compound, space group, system, functional, remark, Zr-91 spin-dipolar hyperfine constant A_dip (A∥ = A_iso + 2A_dip) [MHz]
monoclinic ZrO2, P21/c, "F on O's site next to F on O's site, charge +1, spin 1/2, on the O site with 3 Zr at a mean 2.09 Å and the O site with 3 Zr at a mean 2.09 Å, about C1 symmetry, nucleus: Zr with 5 O at 2.11 to 2.20 Å and 2 F at 2.21 Å, with the most spin", PBEsol on HSE06 geometries, "hardly checked against measurements for such a metal; the orbital term is left out, and may be large; the isotropic part lacks core polarization", -11.1
hafnium zirconate (HfZrO4), "Pc, #7", "platinum atom occupying a hafnium lattice site (PtHf), polar orthorhombic phase, Hf and Zr in alternate (001) planes, charge -3, spin 1/2, about C1 symmetry, nucleus: Zr with 7 O at 2.02 to 2.33 Å and 1 Pt at 2.77 Å, 2.77 Å from the atom with the most spin", PBEsol on HSE06 geometries, hardly checked against measurements for such a metal; this charge is never the stable one; the isotropic part lacks core polarization, -1.01
monoclinic hafnium dioxide, "P21/c, #14", "copper-zirconium pair (Cu_{i}–Zr_{Hf}), charge 0, spin 1/2, about C1 symmetry, nucleus: Zr with 7 O at 2.10 to 2.32 Å and 1 Cu at 2.55 Å, part of the defect and with the most spin", DD-PBE0 on HSE06 geometries, "hardly checked against measurements for such a metal; this charge is never the stable one; the orbital term is left out, and may be large; the isotropic part lacks core polarization", -13.3